| crystal | symmetry | case | method | remark | result |
|---|---|---|---|---|---|
| CdHe<sub>2</sub>TiF<sub>6</sub> | Fm-3m | - | r2SCAN+D3(BJ) | - | calculated bandgap energy 5.4 eV |
| Cd<sub>2</sub>Sn<sub>2</sub>S<sub>3</sub>Se | Cm | - | DFT (PBEsol) | - | calculated bandgap energy 0.9 eV |
| Zr<sub>2</sub>Pt<sub>3</sub>In<sub>2</sub> | R-3m | - | DFT (PBEsol) | without LO-TO splitting | maximum zone-center phonon frequency (no LO-TO splitting) 194 cm⁻¹ |
| Ba2ZrTiO6 | Fm-3m | +1.5% uniaxial strain along [111] | r2SCAN0+SOC | - | calculated min. direct gap 4.855 eV |
| Nb<sub>2</sub>Ru<sub>6</sub>B | Fm-3m | - | DFT (PBEsol) | - | bulk elastic modulus 297 GPa |
| YAgTe2 | P-3m1 | - | DFT (PBEsol) | doubtful: the gap is so narrow that the bands may be inverted | orientationally averaged effective hole mass (harmonic average) 0.193 m_e |
| MgTiCu<sub>4</sub> | F-43m | lattice fixed to that of MgHfCu<sub>4</sub> | hybrid DFT (HSE06) | - | electronic DOS in a window of about ±0.2 eV centered on the Fermi energy 0.421 states/eV per atom |
| MnNiAl | P4/nmm | - | DFT (LDA) | - | V/N 11 Å3/atom |
| SrCu<sub>2</sub>S<sub>2</sub> | I4/mmm | - | PET-MAD-S 1.6 (machine-learned potential) | - | Voigt–Reuss–Hill shear modulus 34.90 GPa; isotropic Young's modulus in the Voigt–Reuss–Hill (VRH) scheme 90.71 GPa; stiffness matrix element C11 166.8 GPa; stiffness matrix element C12 20.78 GPa; stiffness matrix element C13 39.94 GPa; stiffness matrix element C33 144.2 GPa |
| Sr<sub>3</sub>AlO | Pm-3m | lattice fixed to that of Sr<sub>3</sub>InO | DFT (PBEsol) | - | lowest q = 0 optical phonon frequency ν<sub>opt</sub> (minus sign if imaginary) 81.61 cm⁻¹ |
| Ti<sub>3</sub>Pt<sub>3</sub>Ge<sub>2</sub>Sn | I-4m2 | - | DFT (PBEsol) | doubtful | average electron effective mass 0.57 m_e |
| SiO2 | P-3m1 | - | rVV10 | - | lowest q = 0 optical phonon frequency ν<sub>opt</sub> (minus sign if imaginary) 524.8 cm⁻¹ |
| SrHfPtAs2 | I-4m2 | - | DFT (r2SCAN) | - | enthalpy of formation -1.1 eV per atom |
| TaNbAgNi | P4mm | - | DFT (PBEsol) | - | electronic DOS in a window of about ±0.2 eV centered on the Fermi energy 0.839 states/eV per atom; mean carrier speed at the Fermi energy 2.583 10⁵ m/s; stiffness matrix element C11 192.4 GPa; stiffness matrix element C12 218.0 GPa; stiffness matrix element C13 171.9 GPa; stiffness matrix element C33 194.2 GPa |
| Ba<sub>3</sub>In<sub>2</sub>O<sub>6</sub> | I4/mmm | applied [110]–[001] shear of +3% | DFT (PBEsol) | - | lowest q = 0 optical phonon frequency ν<sub>opt</sub> (minus sign if imaginary) 55.75 cm⁻¹ |
| Hg<sub>3</sub>SSe<sub>2</sub> | P3m1 | - | r2SCAN+D4 | - | V/N 28 Å3/atom |